compound & functional & remark & result \\
\hline
amorphous Fe73Co15B12 & r2SCAN & a learned potential made the glass & density ρ 7.653 g cm⁻³; average coordination number 12.5; average bond length 2.511 Å; energy of formation 0.0549 eV per atom \\
amorphous Si₀.₇₈Mg₀.₂₂O₀.₉₈N₀.₅₃ & r²SCAN+rVV10 & a learned potential made the glass & density ρ 2.774 g cm⁻³; Young's modulus 131 GPa; average cation coordination number 4.22; average bond length 1.780 Å; energy of formation -2.24 eV per atom \\